baddeleyite (ZrO2), defect pair of a La dopant on a Zr site and a F dopant on an O site (LaZr–FO), charge 0, on the O site with 3 Zr at 2.05 to 2.16 Å, atom: F with 2 Zr at 2.19 Å, 1 La at 2.46 Å and 6 O at 2.65 to 2.78 Å, part of the defect
functional: r2SCAN ΔSCF
remark: such values missed their lab check, which had only other elements
F 1s core-level binding energy shift relative to substitutional F on the O site in charge state +1: -0.46 eV
F 1s BE shift due to initial-state effects, relative to the F-on-O defect at q = +1: -0.45 eV
final-state contribution to the F 1s core-level shift relative to F on the O site in charge state +1: -0.01 eV

Si(100)-(2×1) with the dangling bond of every dimer atom saturated by one F, F atom (in C5H2F6O2; bonded to C; F-C 1.33 Å; one of 3 alike) of reacted hexafluoroacetylacetone (enol) (inserted into a surface Si-Si bond), coverage 0.85 per nm²
functional: HSE06 ΔSCF on r2SCAN+rVV10 geometries
remark: not checked against measurements; other products may be lower
F 1s binding energy shift with respect to F bonded to C in Hhfac vapor, average of 3 like atoms: -0.83 eV

α-cristobalite SiO2(101) slab terminated by 2.4 Me3SiO and 2.4 OH groups per nm² of surface, F atom (in F3S; bonded to S; F-S 1.73 Å; one of 2 alike) of reacted SF4 (split into CH3F3S (with CH3 from the slab, with no bond to the surface) and F (on Si)), coverage 0.61 per nm²
functional: r2SCAN ΔSCF on r2SCAN+rVV10 geometries
remark: not checked against measurements; one of several forms of this termination; other products may be lower
F 1s core-level shift vs. the mean of the 4 F atoms bonded to S in gas-phase SF4: -3.94 eV
initial-state F 1s core-level shift vs. F bonded to S in gas-phase SF4, averaged over 4 such atoms: -2.61 eV
final-state effect on the F 1s BE shift, referenced to F bonded to S in the gas-phase SF4 molecule (average of 4 such atoms): -1.33 eV

surface-hydroxylated m-HfO2(001) (7.6 OH_br/nm²), F atom (bonded to Mo, and to Hf of the surface) of intact adsorbed MoF6, coverage 0.95 per nm²
functional: r2SCAN ΔSCF on r2SCAN+rVV10 geometries
remark: not checked against measurements; at best metastable, as a reacted form is lower
F 1s XPS chemical shift referenced to the F atom bonded to Mo in the free MoF6 molecule: -3.11 eV
initial-state component of the F 1s binding energy shift with respect to F bound to Mo in gaseous MoF6: -1.96 eV
F 1s core-level shift minus its initial-state part, relative to F bonded to Mo in gas-phase MoF6: -1.15 eV

bare β-Si3N4 (0001) surface, F atom (in F3W; bonded to W; one of 2 alike) of the adsorbed product of the step WF5* → WF4* + F* (earlier: WF6 dissociates at its bond to F), coverage 0.67 per nm²
functional: PBEsol ΔSCF on r2SCAN+rVV10 geometries
remark: not checked against measurements; the surface is metastable, as it has a lower form; the product may have lower forms; less sure, as electrons probably drifted into a level that the hole pulls down
F 1s XPS chemical shift referenced to the F atom bonded to W in the free WF6 molecule: -3.54 eV

beta-Ga2O3 (space group No. 12), defect pair of a Sn dopant on a Ga site and a F dopant on an O site (SnGa–FO), charge 0, on the O site with 3 Ga at 1.84 to 1.94 Å and the Ga site with 6 O at 1.94 to 2.07 Å, atom: F with 2 Ga at 1.90 to 2.02 Å and 2 O at 2.45 to 2.47 Å, part of the defect
functional: HSE06 ΔSCF on r2SCAN geometries
remark: such values missed their lab check, which had only other elements
F 1s core-level binding energy shift relative to substitutional F on the O site in charge state +1: -1.62 eV

HfSiO4 (space group I41/amd), F on O's site next to a vacancy of Hf, charge -3, atom: F with 1 Si at 1.62 Å and 1 Hf at 2.40 Å, part of the defect
functional: HSE06 ΔSCF on r2SCAN geometries
remark: such values missed their lab check, which had only other elements
F 1s core-level binding energy shift relative to substitutional F on the O site in charge state +1: -2.21 eV

hydroxylated hexagonal La2O3(0001) (10.0 OH/nm²), F atom (in F5W; bonded to W; F-W 1.90 Å; one of 2 alike) of the adsorbed product of the step O-H* + WF6 → O-WF5* + HF, coverage 0.83 per nm²
functional: r2SCAN ΔSCF on r2SCAN+rVV10 geometries
remark: not checked against measurements; one of several forms of this termination; the surface is metastable, as it has a lower form; the product may have lower forms; a little less sure, as it converged slowly
F 1s XPS chemical shift referenced to the F atom bonded to W in the free WF6 molecule: -5.63 eV
F 1s core-level shift minus its initial-state part, relative to F bonded to W in gas-phase WF6: -1.19 eV

MgO, defect pair of a N dopant on an O site and a F dopant on an O site (NO–FO), charge 0, atom: F with 6 Mg at 2.14 to 2.28 Å, part of the defect
functional: r2SCAN ΔSCF
remark: such values missed their lab check, which had only other elements
F 1s core-level binding energy shift relative to substitutional F on the O site in charge state +1: -0.56 eV
F 1s BE shift due to initial-state effects, relative to the F-on-O defect at q = +1: -0.53 eV
final-state contribution to the F 1s core-level shift relative to F on the O site in charge state +1: -0.03 eV

hydroxylated anatase TiO2(001), with 4.7 terminal OH per nm², F atom (bonded to 2 Ti of the surface) of reacted NF3 (split into NO (with O from the slab, with no bond to the surface) and 3 × F (on Ti)), coverage 0.78 per nm²
functional: HSE06 ΔSCF on r2SCAN+rVV10 geometries
remark: not checked against measurements; the real surface's full reconstruction is left out; other products may be lower
F 1s XPS chemical shift referenced to the F atom bonded to N in the free NF3 molecule: -4.24 eV

wurtzite GaN (space group P63mc), F on N's site next to Mg on Ga's site, charge -1, atom: F with 2 Ga at 1.90 to 2.20 Å and 1 Mg at 1.91 Å, part of the defect
functional: r2SCAN ΔSCF
remark: such values missed their lab check, which had only other elements
F 1s core-level binding energy shift relative to substitutional F on the N site in charge state +2: -2.26 eV
F 1s BE shift due to initial-state effects, relative to the F-on-N defect at q = +2: -2.72 eV
final-state contribution to the F 1s core-level shift relative to F on the N site in charge state +2: 0.46 eV

bare (0001) surface of α-Al2O3, F atom (bonded to Al of the surface; F-surface Al 1.66 Å) of the adsorbed product of the step WF5* → WF4* + F* (earlier: WF6 dissociates at its bond to F), coverage 0.73 per nm²
functional: r2SCAN ΔSCF on r2SCAN+rVV10 geometries
remark: not checked against measurements; the product may have lower forms
F 1s XPS chemical shift referenced to the F atom bonded to W in the free WF6 molecule: -4.89 eV
initial-state component of the F 1s binding energy shift with respect to F bound to W in gaseous WF6: -5.06 eV
F 1s core-level shift minus its initial-state part, relative to F bonded to W in gas-phase WF6: 0.17 eV

uncovered (110) face of tantalum, F atom (bonded to 2 Ta of the surface) of reacted NF3 (split into N (on Ta) and 3 × F (on Ta)), coverage 0.81 per nm²
functional: r2SCAN ΔSCF on r2SCAN+rVV10 geometries
remark: not checked against measurements; other products may be lower
F 1s binding energy shift relative to F bonded to N in gas-phase NF3 (work function of the adsorbate-free surface added): -5.16 eV
F 1s BE shift, initial-state part (adsorbate-free surface WF added, reference: F bonded to N in gas-phase NF3): -1.54 eV
electronic relaxation part of the work-function-corrected fluorine 1s XPS shift vs. F attached to N in NF3 vapour (Φ of the adsorbate-free surface added): -3.62 eV

clean GaAs(110), F atom (in F3S, which has no bond to the surface; bonded to S; F-S 1.53 Å) of reacted SF6 (split into F3S (with no bond to the surface) and 3 × F (on Ga)), coverage 0.74 per nm²
functional: HSE06 ΔSCF on r2SCAN+rVV10 geometries
remark: not checked against measurements; other products may be lower; less sure, as electrons probably drifted into a level that the hole pulls down; a charge-transfer final state, so the main line may lie higher
F 1s XPS chemical shift referenced to the F atom bonded to S in the free SF6 molecule: -1.27 eV

clean (010) face of orthorhombic NiSi (Pnma, shortest axis b), F atom (bonded to C; one of 6 alike) of intact adsorbed hexafluoroacetylacetone (enol), coverage 0.89 per nm²
functional: r2SCAN ΔSCF on r2SCAN+rVV10 geometries
remark: not checked against measurements; the thin slab distorts; the surface is metastable, as it has a lower form
core-level F 1s binding-energy shift (relative to F bonded to C in gaseous Hhfac, a mean over 6 such atoms, after adding the adsorbate-free surface's work function): -1.97 eV
initial-state part of the F 1s shift (relative to F bonded to C in gaseous Hhfac, a mean over 6 such atoms, after adding the adsorbate-free surface's work function): -0.23 eV
final-state (screening) part of the F 1s shift (relative to F bonded to C in gaseous Hhfac, a mean over 6 such atoms, after adding the adsorbate-free surface's work function): -1.74 eV

4H-SiC(0001) surface with each topmost Si atom capped by one H atom, F atom (in HF, which has no bond to the surface; bonded to H; donating an H bond to F) of reacted F2 (split into F (on Si) and HF (with H from the slab, with no bond to the surface)), coverage 1.02 per nm²
functional: PBEsol ΔSCF on r2SCAN+rVV10 geometries
remark: not checked against measurements; other products may be lower
F 1s core-level shift with respect to F bound to another F in gaseous F2: -5.40 eV